| formula | case | theory | remark | Wiberg bond index (WBI) for the Si-Si bond to the departing group | intrinsic atomic orbital partial charge on the central silicon atom [e] | IAO partial charge of the leaving silicon atom [e] | Si-O WBO (bond being formed) |
|---|---|---|---|---|---|---|---|
| second transition state in the aqueous cleavage of the Si-Si bond of SiH2(NH2)-SiH3 (a cluster model of silicon-rich nitride) by HF | 3 further explicit waters, etchant at 1 mol/L, associative path; at this point: Si-O forms | ωB97M-V/SMD//B3LYP-D4 | a structure keeps a stray imaginary mode | 0.89 | 0.94 | 0.27 | 0.10 |
| first transition state in the aqueous oxidation of the Si-Si bond of SiF2-Si on an edge of a ten-atom cage cut from silicon and capped with H, as on a (100) face (a cluster model of silicon) by H2O2 with NH3 | 3 further explicit waters, etchant at 1 mol/L, its parts already together, multistep oxidation; at this point: Si-O forms and 2 H transfers | ωB97M-V/SMD//B3LYP-D4 | - | 0.91 | 1.21 | -0.01 | 0.36 |